Computed values

[WC] Ta2Al(101) surface (I4/mcm, tetragonal), film thickness 13.9 Å: work function = 3.94 eV
[OFR2] Li4IrO5 (I4/m, tetragonal): density of states within about 0.4 eV of the Fermi level = 0.492 states/eV per atom
[HSE06] Fe5Al8 (I-43m, cubic), Cr-for-Fe substitution (Cr_Fe) (13-fold site), 1 in every 10 substituted (remark: doubtful): net spin moment of the cell = 24.05 μB
[r2SCAN+SOC] Pd3Sn(100) surface (I4/mmm, tetragonal), film thickness 6.1 Å (remark: doubtful: it includes the strain energy of another functional's geometry): surface energy = 1.40 J/m²
[PBEsol] CsK3Ta3BiO12 (R-3m, rhombohedral) (remark: doubtful: the cell and its end members may not have kept one structure): energy of mixing from K4Ta3BiO12 and Cs4Ta3BiO12 in the Im-3m structure = 4.319 meV/atom
[PBEsol] Sc2Fe3Si(10-10) surface (P63/mmc, hexagonal), film thickness 8.5 Å: mean distance to the nearest neighbour = 2.476 Å, distance between the film's outermost nuclei = 7.199 Å, shortest distance between two atoms = 2.290 Å
[r2SCAN+rVV10] CsRb2IrO4 (I-4m2), N substituting for O, 1 in 16: net spin moment of the cell = 7 μB, largest spin moment on one atom = 0.780 μB
[SOGGA] Y4Ag(101) surface (I4/mmm, tetragonal), film thickness 10.4 Å: density of states within about 0.2 eV of the Fermi level = 1.562 states/eV per atom
[LDA] GaAl2As2Sb(010) surface (Imm2, orthorhombic), film thickness 6.2 Å (remark: doubtful: it includes the strain energy of another functional's geometry): surface energy = 0.92 J/m²
[r2SCAN-L] Ca2CuN2 (I4/mmm, tetragonal), neutral interstitial Cu (Cu_i), 25-atom supercell, referenced to the pure elements (remark: doubtful: it includes the strain energy of another functional's geometry): formation energy = 1.73 eV
[WC] ordered Cd0.25Zn0.75Se0.5Te0.5 (R3m, rhombohedral), neutral Se vacancy (V_Se) (next to 4 Zn), 32-atom supercell, referenced to the pure elements (remark: doubtful: it includes the strain energy of another functional's geometry): formation energy = 3.62 eV
[r2SCAN] Ag7AuCuSn2 (Cm, monoclinic): density of states within about 0.4 eV of the Fermi level = 0.276 states/eV per atom
[HISS] EuZn2Sn2 (P4/nmm, tetragonal): net magnetic moment = 1.40 μB per atom
[rVV10] Nb2MoS5Se (Cm): volume = 19.9 Å³ per atom
[LDA] Hf2TaS5Te (P3m1, trigonal), neutral S vacancy (V_S) (site 4 of 5), 36 atoms per supercell: density of states within about 0.4 eV of the Fermi level = 0.473 states/eV per atom
[GFN1-xTB (tight binding)] Al5NP4 (Imm2): transverse speed of sound in a polycrystal = 4.026 km/s, elastic Debye temperature = 495.7 K
[r2SCAN+rVV10] BeP2 (C2/c, monoclinic), Al-for-P substitution (Al_P) (site 1 of 5), 1 in every 16 substituted: theoretical gap between filled and empty levels = 0.000 eV
[HSE06] FrAu3Se2 (P-3m1, trigonal), Mg-for-Au substitution (Mg_Au), 1 in every 18 substituted: substitution energy = 0.41 eV
[PBEsol] FeRh4ZnSnPb (I-4m2, tetragonal): density of states within about 0.4 eV of the Fermi level = 0.677 states/eV per atom, spin polarisation near the Fermi level = -55.17 %, highest zone-centre vibration of the computed cell = 224.1 cm⁻¹, largest spin moment on one atom = 3.162 μB, energy of mixing from FeRh4ZnPb2 and FeRh4ZnSn2 in the P4/mmm structure = 1.735 meV/atom
[optPBE-vdW] Ta3WCu4Al4 (Cm), Ti substituting for Ta (next to 7 Al, 5 Cu, 1 Ta and 3 W), 1 in 9 (remark: doubtful: it includes the strain energy of another functional's geometry): substitution energy = -0.06 eV
[PET-OMAD-S (machine-learned potential)] Au2AgIn (I-4m2, tetragonal): bulk modulus = 113 GPa
[r2SCAN+rVV10] CoAs2O6(10-11) surface (P-31m, trigonal), film thickness 6.1 Å (remark: not the ground state; doubtful: it includes the strain energy of another functional's geometry): surface energy = 1.26 J/m²
[HSE06] RuTlOCl4 (C2/m, monoclinic), nanosheet, number of layers: 1 (remark: doubtful): density of states within about 0.2 eV of the Fermi level = 0.388 states/eV per atom
[PBEsol] Ag2TcI6 (R-3), Re substituting for Tc, 1 in 4 (remark: doubtful: the cells may be in different spin or electronic states, so their differences needn't come from the stated change): net spin moment of the cell = 0.001 μB
[AM05] HfWO5 (Pm), neutral O vacancy (site 5 of 10), 28-atom cell, from the pure elements (remark: doubtful: it includes the strain energy of another functional's geometry): formation energy = 4.03 eV
[SevenNet-0+D3(BJ) (machine-learned potential)] SnHgSe2 (R3m, rhombohedral) (remark: without LO-TO splitting): highest zone-center phonon frequency = 200 cm⁻¹
[PBEsol] scheelite-type YVO4, Er-for-Y substitution (Er_Y), 1 in every 8 substituted: net spin moment of the cell = 3 μB, largest spin moment on one atom = 2.885 μB
[LDA] AgCu9 (P4/mmm): density of states within about 0.2 eV of the Fermi level = 0.289 states/eV per atom
[HSE06] LaCo2SiN (Cmcm, orthorhombic) (remark: doubtful): formation energy = -0.66 eV per atom
[HSE06] IrGa2 (P-62m), (10-10) surface, 6.1 Å film: work function = 4.82 eV
[r2SCAN] MgMnAu2 (Fm-3m), (110) surface, 6.8 Å film: density of states within about 0.2 eV of the Fermi level = 0.419 states/eV per atom, largest spin moment on one atom = 4.471 μB
[PBEsol] CrMoAg6S8 (Amm2): density = 5.101 g/cm³, mean distance to the nearest neighbour = 2.291 Å, lattice constant a = 7.941 Å, lattice constant b = 7.960 Å, lattice constant c = 10.83 Å, mean distance from Cr to its 4 nearest neighbours = 2.162 Å